formula; space group; case; theory; result; observed
ordered Mg0.25Cd0.25Zn0.5O; No. 25; -2% biaxial strain in the (100) plane; DFT-LDA; "lattice constant a 3.335 Å; lattice constant b 6.464 Å; lattice constant c 4.507 Å; density 5.666 g/cm³; mean distance to the nearest neighbour 1.962 Å; shortest distance from O to its first shell of neighbours 1.931 Å"; -
Ag1 Al6 Au1 Hf4; No. 12; +1% biaxial strain in the (001) plane; DFT (PBEsol); "lattice constant a 9.084 Å; lattice constant b 5.340 Å; lattice constant c 9.121 Å; density 9.445 g/cm³; mean distance to the nearest neighbour 2.766 Å; shortest distance from Ag to its first shell of neighbours 2.599 Å"; -
ordered Ge0.5Si0.5O2; No. 8; -1% biaxial strain in the (100) plane; DFT (PBE); "lattice constant a 9.925 Å; lattice constant b 10.41 Å; lattice constant c 5.086 Å; density 2.407 g/cm³; mean distance to the nearest neighbour 1.671 Å; shortest distance from Si to its first shell of neighbours 1.632 Å"; -
WVO4; Pmma; -; DFT (PBE); "lattice constant a 5.808 Å; lattice constant b 3.942 Å; lattice constant c 9.157 Å; density 4.732 g/cm³; mean distance to the nearest neighbour 1.871 Å; shortest distance from W to its first shell of neighbours 1.883 Å"; -
K3 Nb1 O9 Ta2; No. 123; -1% biaxial strain in the (110) plane; DFT (PBEsol); "lattice constant a 3.981 Å; lattice constant c 11.84 Å; density 6.336 g/cm³; mean distance to the nearest neighbour 2.143 Å; shortest distance from O to its first shell of neighbours 1.966 Å; longest distance from O to its first shell of neighbours 1.990 Å"; -
Ba3B2V3O12; P-62m; -; PBE+U; "lattice constant a 8.886 Å; lattice constant c 3.777 Å"; -
trigonal Te; P3221; -; PBE+D3(BJ); "lattice constant a 4.310 Å; lattice constant c 5.975 Å; density 6.614 g/cm³; mean distance to the nearest neighbour 2.917 Å; shortest distance from Te to its first shell of neighbours 2.917 Å; longest distance from Te to its first shell of neighbours 2.917 Å"; a = 4.457, c = 5.927 Å (hexagonal), density = 6.25 g/cm³ (hexagonal chains, 298 K)
A15 Ti3Ir; No. 223; -; DFT (r2SCAN); "lattice constant a 5.000 Å; density 8.924 g/cm³; mean distance to the nearest neighbour 2.574 Å; shortest distance from Ti to its first shell of neighbours 2.500 Å; longest distance from Ti to its first shell of neighbours 3.062 Å"; a = 5.007 Å (Cr3Si type (A15))